AlRu2 in P-3m1, trigonal
functional: DFT (PBEsol)
remark: not the ground state
density: 9.390 g/cm³
mean distance to the nearest neighbour: 2.592 Å
lattice constant a: 4.245 Å
lattice constant c: 5.193 Å
mean distance from the Ru site to its 14 nearest neighbours: 2.771 Å